DFT results

NbSeS2 (P-1)
functional: r2SCAN+rVV10
CBM effective mass: 0.64 m₀

cubic perovskite cesium trifluorozincate
functional: DFT (r2SCAN)
crystallographic density Dx: 5.65 g/cc
decomposition energy (negative if stable): 42 meV atom⁻¹
atomization energy per atom: 3.71 eV/atom

intermetallic Mg6PtCd2 (P-62m)
functional: DFT (r2SCAN)
net spin moment: 0.0 μB/atom

cesium gallium oxide (CsGaO2) (I-42d)
functional: DFT (r2SCAN)
ΔHf: -2.0 eV/atom